crystal  space group  case  method  remark  result
In₅Cu  I4/mcm  -  HSE06  -  calculated electronic band gap 0.00 eV
HfCuInSe₃  P2₁/m  -  r2SCAN  -  atomic volume 24.3 Å^3/atom
β-cobalt monoaluminide  -  -  PBEsol+DMFT  -  max. long-lived d moment (PM state) 0.152 μB; largest unscreened (instantaneous) d-shell local moment 1.315 μB
AlBN2  P-4m2  neutral N vacancy (next to 4 Al), 32-atom cell  LAK  -  calculated widest band gap in the vicinity of the Fermi level 1.715 eV; calculated energy separation between the highest filled and lowest empty states 1.032 eV
PtSbSe  P3m1  -  PET-OMat-S (machine-learned potential)  -  bulk modulus B0 73 GPa
KHSe₃  P1̄  (100) slab, film thickness 12.6 Å  HISS  -  electron affinity (EA) 3.38 eV
KBH4  P42/nmc  (100) surface, 7.0 Å film  LAK  doubtful: it includes the strain energy of another functional's geometry  E_surf 0.30 J m-2
Ni₂ScGe₃  Fmmm  point defect Co(Ni) (5-fold site), sublattice concentration 1/8  LDA  doubtful: it includes the strain energy of another functional's geometry  substitution energy E_sub 0.13 eV
Ca2MnBr6  P-31m  neutral Br vacancy, 27-atom cell  r2SCAN  -  net spin magnetisation per cell 14 μB; maximum local spin moment 4.620 μB
Pt₂B  Pnnm  (010) slab, film thickness 13.9 Å  r2SCAN  -  average nearest-neighbour interatomic distance 2.130 Å; slab thickness between the outermost nuclei 12.86 Å; minimum atomic pair distance r_min 2.082 Å
Zn₇Ru₉Sb₈  Fm3̄m  -  LDA  -  N(E) within ~0.4 eV of EF 0.642 states/eV per atom
Sc₂SbTe  P6₃/mmc  -  r2SCAN  -  N(E) within ~0.2 eV of EF 0.571 states/eV per atom
Y16Sc3Al5O36  P1  -  MACE-MPA-0+D3(BJ) (machine-learned potential)  -  atomic volume 14.1 Å^3/atom
Cu2ZnSiS4  Pmn21  Br substituting for S (site 1 of 3), 1 in 16  r²SCAN+D4  -  net spin magnetisation per cell 1 μB; maximum local spin moment 0.274 μB
BiLa₃Se₂  P3̄m1  point defect I(Se), sublattice concentration 1/8  r2SCAN  -  substitution energy E_sub 1.91 eV
InCu  C2/m  point defect Pb(In) (next to 6 Cu and 6 In), sublattice concentration 1/15  r2SCAN  -  substitution energy E_sub 0.92 eV